We ran GGA-PBEsol on Mg$_2$Hg$_3$Te$_5$ in I$\bar{4}$m2, tetragonal and found that its elastic Debye temperature is 147.5 K. When MgMn2O3 in C2/m is calculated with PET-OMat-S (machine-learned potential), the volume is 10.9 Å³/atom.